Calculated properties

* BaSrZr₂O₆ (P4/mmm, tetragonal), biaxial ε_∥ = +1.2%, (001) plane: rigid-ion Morse (force field) energy relative to the unstrained cell 5.417 meV/atom, mean in-plane stress, positive in tension 4.800 GPa
* Na₂BaMgPNO₈ (P3, trigonal), +3.6% uniaxial strain parallel to [11-20]: GGA-PBE energy relative to the unstrained cell 4.714 meV/atom, uniaxial stress, positive in tension 3.568 GPa
* manganese aluminum boride MAB phase, -2.4% uniaxial strain parallel to [100]: CHGNet 0.3.0 (machine-learned potential) energy relative to the unstrained cell 2.922 meV/atom, uniaxial stress, positive in tension -3.727 GPa
* Sc2HfO5 (Cmc21), -2.4% uniaxial strain along [100]: MACE-MPA-0 (machine-learned potential) energy relative to the unstrained cell 4.404 meV/atom, uniaxial stress, positive in tension -4.203 GPa